Calculations on an atomically thin sheet of CrSe₅Ta₃Te₃ with r2SCAN meta-GGA (remark: doubtful: it includes the strain energy of another functional's geometry) yield an energy of mixing from Ta3CrSe8 and Ta3CrTe8 as such sheets of 41.85 meV/atom.
With r2SCAN meta-GGA, we obtain for an atomically thin sheet of CrSeTa₃Te₇ (remark: doubtful: it includes the strain energy of another functional's geometry) an energy of mixing from Ta3CrSe8 and Ta3CrTe8 as such sheets of 48.98 meV/atom.